ordered Ge0.875Si0.125 [Cm, No. 8], shear strain of +4.5% between the [100] and [010] directions | GFN1-xTB (tight binding) | softest optical mode frequency at q = 0 (negative if unstable): 51.48 1/cm
MgY2ZrN4 [I-42m] | PBE0 | calculated band-gap energy: 3.71 eV
SrScZn4 [Pmmm] | GGA-PBEsol | bulk modulus: 54 GPa
BAl2As2Sb [Pm, No. 6] | HSE06 | softest optical mode frequency at q = 0 (negative if unstable): 71.01 1/cm